formula & case & theory & result \\
\hline
second TS of F⁻-induced Si–O bond scission in aqueous SiF3-OSiH3 (a molecular model of SiO2) & 1 further explicit water, etchant at 1 mol/L, associative path; at this point: Si-F forms and H transfer & ωB97M-V/SMD//B3LYP-D4 & Wiberg bond order (WBO) of the silicon–oxygen bond to the leaving group 0.66; IAO partial charge of the central Si 2.00 e; IAO charge on the leaving O -1.04 e; WBI(Si–F, forming) 0.17 \\
second transition state in the aqueous cleavage of the Si-O bond of Si(C(CH3)3)(OH)2-OSiH3 (a cluster model of a low-k film or a silane's monolayer) by H3PO4 & 3 further explicit waters, etchant at 1 mol/L, associative path; at this point: H transfer & ωB97M-V/SMD//B3LYP-D4 & Wiberg bond order (WBO) of the silicon–oxygen bond to the leaving group 0.43; IAO partial charge of the central Si 1.76 e; IAO charge on the leaving O -0.88 e \\
2nd TS for Si-O cleavage with HF2⁻(aq) as the etching species and the SiF3-OSiH3 cluster standing in for SiO2 & 2 further explicit waters, etchant at 1 mol/L, associative path; at this point: Si-F forms and H transfer & ωB97M-V/SMD//B3LYP-D4 & Wiberg bond order (WBO) of the silicon–oxygen bond to the leaving group 0.64; IAO partial charge of the central Si 2.00 e; IAO charge on the leaving O -1.04 e; WBI(Si–F, forming) 0.19 \\
first intermediate in the aqueous cleavage of the Si-O bond of Si(OH)2-O in the ring Si(OH)2O(SiH2O)4 (a cluster model of SiO2) by two HF & 3 further explicit waters, etchant at 1 mol/L, its parts already together, associative path; at this point: adduct & ωB97M-V/SMD//B3LYP-D4 & Wiberg bond order (WBO) of the silicon–oxygen bond to the leaving group 0.51; IAO partial charge of the central Si 1.91 e; IAO charge on the leaving O -0.98 e; WBI(Si–F, new bond) 0.48 \\
second intermediate in the aqueous cleavage of the Si-O bond of Si(OH)3-OH by H2PO4⁻ & 3 further explicit waters, etchant at 1 mol/L, associative path; at this point: adduct & ωB97M-V/SMD//B3LYP-D4 & Wiberg bond order (WBO) of the silicon–oxygen bond to the leaving group 0.70; IAO partial charge of the central Si 1.88 e; IAO charge on the leaving O -0.91 e \\
TS-4 in the aqueous OH⁻ etching of SiO2, modelled as Si-O bond cleavage in the SiF3-OSi(OH)3 cluster & 4 further explicit waters, etchant at 1 mol/L, associative path; at this point: Si-O breaks and 2 H transfers & ωB97M-V/SMD//B3LYP-D4 & Wiberg bond order (WBO) of the silicon–oxygen bond to the leaving group 0.40; IAO partial charge of the central Si 1.93 e; IAO charge on the leaving O -0.94 e \\
first transition state in the aqueous cleavage of the Si-O bond of Si(CH=CH2)(CH3)2-OSiH3 (a cluster model of a silylated oxide or low-k film) by water (helped by H3PO4) & 3 further explicit waters, etchant at 1 mol/L, associative path; at this point: Si-O forms and 2 H transfers & ωB97M-V/SMD//B3LYP-D4 & Wiberg bond order (WBO) of the silicon–oxygen bond to the leaving group 0.46; IAO partial charge of the central Si 1.49 e; IAO charge on the leaving O -0.86 e; WBI(Si–O, forming) 0.20 \\
the second transition state in the aqueous cleavage of the Si-O bond of Si(CH3)2(OH)-OH (a cluster model of a low-k organosilicate) by OH⁻ & 3 further explicit waters, etchant at 1 mol/L, associative path; at this point: Si-O breaks & ωB97M-V/SMD//B3LYP-D4 & Wiberg bond order (WBO) of the silicon–oxygen bond to the leaving group 0.22; IAO partial charge of the central Si 1.69 e; IAO charge on the leaving O -0.89 e \\
second saddle point on the path by which water cleaves the Si–O bond of the SiO2 model compound Si(OH)3-OSi(OSiH3)3 in aqueous solution & 3 further explicit waters, in pure water, associative path; at this point: H transfer & ωB97M-V/SMD//B3LYP-D4 & Wiberg bond order (WBO) of the silicon–oxygen bond to the leaving group 0.51; IAO partial charge of the central Si 1.88 e; IAO charge on the leaving O -1.01 e \\
second transition state in the aqueous cleavage of the Si-O bond of Si(C2H5)(CH3)2-OSiH3 (a cluster model of a silylated oxide or low-k film) by F⁻ & 3 further explicit waters, etchant at 1 mol/L, associative path; at this point: Si-O breaks & ωB97M-V/SMD//B3LYP-D4 & Wiberg bond order (WBO) of the silicon–oxygen bond to the leaving group 0.25; IAO partial charge of the central Si 1.56 e; IAO charge on the leaving O -1.02 e \\
transition state 1 of the Si(OSiH3)F2-OSiH3 + OH⁻ reaction in water (Si–O scission, cluster model of SiO2) & no further explicit waters, etchant at 1 mol/L, associative path; at this point: Si-O forms & ωB97M-V/SMD//B3LYP-D4 & Wiberg bond order (WBO) of the silicon–oxygen bond to the leaving group 0.76; IAO partial charge of the central Si 2.04 e; IAO charge on the leaving O -1.01 e; WBI(Si–O, forming) 0.13 \\
third transition state in the aqueous cleavage of the Si-O bond of Si-OH at a bridgehead of the cage Si(OSiH2O)3SiH (a cluster model of SiO2) by water & 3 further explicit waters, in pure water, associative path; at this point: 2 H transfers & ωB97M-V/SMD//B3LYP-D4 & Wiberg bond order (WBO) of the silicon–oxygen bond to the leaving group 0.54; IAO partial charge of the central Si 1.85 e; IAO charge on the leaving O -0.86 e \\
first intermediate in the aqueous cleavage of the Si-O bond of Si(OH)3-OB(OH)2 (a cluster model of borosilicate glass) by HF with H3PO4 & 3 further explicit waters, etchant at 1 mol/L, its parts already together, associative path; at this point: adduct & ωB97M-V/SMD//B3LYP-D4 & Wiberg bond order (WBO) of the silicon–oxygen bond to the leaving group 0.67; IAO partial charge of the central Si 1.94 e; IAO charge on the leaving O -0.88 e; WBI(Si–F, new bond) 0.51 \\
second intermediate in the aqueous cleavage of the Si-O bond of SiF2-O in the ring SiF2O(SiH2O) (a cluster model of strained SiO2) by H3PO4 & 3 further explicit waters, etchant at 1 mol/L, associative path; at this point: adduct & ωB97M-V/SMD//B3LYP-D4 & Wiberg bond order (WBO) of the silicon–oxygen bond to the leaving group 0.67; IAO partial charge of the central Si 1.97 e; IAO charge on the leaving O -1.04 e \\
the intermediate in the aqueous cleavage of the Si-O bond of Si(GeH3)3-OH (a cluster model of SiGe) by water & 3 further explicit waters, in pure water, associative path; at this point: adduct & ωB97M-V/SMD//B3LYP-D4 & Wiberg bond order (WBO) of the silicon–oxygen bond to the leaving group 0.47; IAO partial charge of the central Si 0.89 e; IAO charge on the leaving O -0.85 e \\
second intermediate in the aqueous cleavage of the Si-O bond of Si(NH2)3-OSiH3 (a cluster model of silicon oxynitride) by H2PO4⁻ & 3 further explicit waters, etchant at 1 mol/L, associative path; at this point: adduct & ωB97M-V/SMD//B3LYP-D4 & Wiberg bond order (WBO) of the silicon–oxygen bond to the leaving group 0.69; IAO partial charge of the central Si 1.80 e; IAO charge on the leaving O -1.02 e \\
intermediate in the aqueous cleavage of the Si-O bond of Si(OH)3-OSO2OH (a cluster model of SiO2 in sulfuric acid) by OH⁻ with N(CH3)4⁺ & 3 further explicit waters, etchant at 1 mol/L, its parts already together, associative path; at this point: adduct & ωB97M-V/SMD//B3LYP-D4 & Wiberg bond order (WBO) of the silicon–oxygen bond to the leaving group 0.51; IAO partial charge of the central Si 1.87 e; IAO charge on the leaving O -0.96 e \\
third transition state in the aqueous cleavage of the Si-O bond of Si(CH3)(OH)2-OSi(OH)3 (a cluster model of a low-k organosilicate) by H3PO4 with H3O⁺ & 3 further explicit waters, etchant at 1 mol/L, its parts already together, associative path; at this point: Si-O breaks & ωB97M-V/SMD//B3LYP-D4 & Wiberg bond order (WBO) of the silicon–oxygen bond to the leaving group 0.18; IAO partial charge of the central Si 1.82 e; IAO charge on the leaving O -0.88 e \\
the first intermediate in the aqueous cleavage of the Si-O bond of SiF3-OAl(OH)2(H2O) (a cluster model of a silicate of Al) by H3PO4 & 3 further explicit waters, etchant at 1 mol/L, associative path; at this point: adduct & ωB97M-V/SMD//B3LYP-D4 & Wiberg bond order (WBO) of the silicon–oxygen bond to the leaving group 0.80; IAO partial charge of the central Si 1.98 e; IAO charge on the leaving O -1.08 e \\
the second transition state in the aqueous cleavage of the Si-O bond of Si(OSiH3)(OH)2-OSiH3 (a cluster model of SiO2) by HF2⁻ & 1 further explicit water, etchant at 1 mol/L, associative path; at this point: Si-O breaks and H transfer & ωB97M-V/SMD//B3LYP-D4 & Wiberg bond order (WBO) of the silicon–oxygen bond to the leaving group 0.35; IAO partial charge of the central Si 1.92 e; IAO charge on the leaving O -0.90 e \\
second transition state in the aqueous cleavage of the Si-O bond of Si(OH)2-O in the ring Si(OH)2O(SiH2O)3 (a cluster model of SiO2) by HO2⁻ (keeping its O-O bond) & 3 further explicit waters, etchant at 1 mol/L, associative path; at this point: Si-O breaks & ωB97M-V/SMD//B3LYP-D4 & Wiberg bond order (WBO) of the silicon–oxygen bond to the leaving group 0.21; IAO partial charge of the central Si 1.89 e; IAO charge on the leaving O -1.05 e \\
fifth transition state in the aqueous cleavage of the Si-O bond of SiF3-OGa(OH)2(H2O) (a cluster model of a silicate of Ga) by F⁻ & 3 further explicit waters, etchant at 1 mol/L, associative path; at this point: Si-O breaks & ωB97M-V/SMD//B3LYP-D4 & Wiberg bond order (WBO) of the silicon–oxygen bond to the leaving group 0.06; IAO partial charge of the central Si 2.04 e; IAO charge on the leaving O -0.91 e \\
third intermediate in the aqueous cleavage of the Si-O bond of SiF3-OZr(OH)3 (a cluster model of a silicate of Zr) by HF & 3 further explicit waters, etchant at 1 mol/L, associative path; at this point: adduct & ωB97M-V/SMD//B3LYP-D4 & Wiberg bond order (WBO) of the silicon–oxygen bond to the leaving group 0.49; IAO partial charge of the central Si 1.99 e; IAO charge on the leaving O -0.84 e \\
second transition state in the aqueous cleavage of the Si-O bond of Si-OH at a corner of the cage Si4O6, whose other corners bear H (a cluster model of SiO2) by HF2⁻ & 3 further explicit waters, etchant at 1 mol/L, associative path; at this point: Si-F forms and 3 H transfers & ωB97M-V/SMD//B3LYP-D4 & Wiberg bond order (WBO) of the silicon–oxygen bond to the leaving group 0.62; IAO partial charge of the central Si 1.86 e; IAO charge on the leaving O -0.87 e; WBI(Si–F, forming) 0.21 \\